tetragonal ordered Mg0.25Cd0.5Hg0.25S [No. 121]
functional: LDA
remark: without LO-TO splitting
highest phonon wavenumber at q = 0 (without LO–TO splitting): 366 cm⁻¹

Cs2CuAuCl6 [I4/mmm]
functional: PBEsol
remark: without LO-TO splitting
highest phonon wavenumber at q = 0 (without LO–TO splitting): 369 cm⁻¹

trigonal SrTlO6I [No. 149]
functional: PBEsol
remark: without LO-TO splitting
highest phonon wavenumber at q = 0 (without LO–TO splitting): 674 cm⁻¹

orthorhombic Ba2Cu3O5 [No. 71]
functional: SevenNet-0 (machine-learned potential)
remark: without LO-TO splitting
highest phonon wavenumber at q = 0 (without LO–TO splitting): 483 cm⁻¹